Computed values

With r2SCAN, we obtain for Br2PSbSr4 in I-4m2 (P = 1 GPa) a volume of 33.1 Å³/atom.